First-principles data

r2SCAN+rVV10 run on 2H-barium nickel trioxide finished: ΔEf = -2.0 eV per atom
r2SCAN+rVV10 run on cubic HgCu2Zr (Fm-3m) finished: ΔEf = -0.2 eV per atom
r2SCAN+rVV10 run on Rb2PbO3 (Cmc21) finished: ΔEf = -1.4 eV per atom
r2SCAN+rVV10 run on monoclinic Hg2WO4 (mercury(I) tungstate) (P2/c) finished: ΔEf = -1.4 eV per atom [experimental value: Hg2WO4 (phase not stated): formation enthalpy -958 kJ/mol (298 K)]